First-principles data

* YAg3Te3 (2-1-16) (R-3, rhombohedral), outermost layer Ag2Te2, subsurface AgTe, from the bulk band edges: HSE06 ionization potential 5.28 eV
* Cu2GeTeS2 (010) (Imm2, orthorhombic), outermost layer Cu, subsurface S, from the bulk band edges: r2SCAN ionization potential 4.57 eV
* Mg3VO4 (010) (Cmmm, orthorhombic), outermost layer Mg2O2, subsurface MgVO2, from the bulk band edges: HSE06 ionization potential 2.93 eV
* NaNbO2F2 (001) (P2_1/c, monoclinic), outermost layer O, subsurface NaF, from the bulk band edges: r2SCAN ionization potential 8.16 eV
* Mg2CdSe3 (101) (Cc, monoclinic), outermost layer Mg2CdSe3, subsurface Mg2CdSe3, from the bulk band edges: r2SCAN+rVV10 ionization potential 6.40 eV
* Zn3Mo2O9 (100) (P2_1/m, monoclinic), outermost layer 2 O, subsurface O, Zn and Mo, from the bulk band edges: r2SCAN ionization potential 7.22 eV
* Ag2HgGeSe2S2 (010) (Fmm2, orthorhombic), outermost layer a half-occupied layer of Ag, subsurface Se, from the bulk band edges: r2SCAN+rVV10 ionization potential 6.05 eV
* Ba2PdO3 (Immm), (110) surface, ending in Ba2PdO2 over O, from the bulk band edges: r2SCAN ionization potential 2.87 eV